r2SCAN+rVV10 run on AuBr₂Cl (#14) finished: average QTAIM atomic volume of Au = 20.3 Å^3, average QTAIM atomic volume of Br = 33.1 Å^3, average QTAIM atomic volume of Cl = 30.0 Å^3
DFT-r2SCAN run on TaFeGa (#74) finished: average QTAIM atomic volume of Ta = 16.0 Å^3, average QTAIM atomic volume of Fe = 12.8 Å^3, average QTAIM atomic volume of Ga = 13.8 Å^3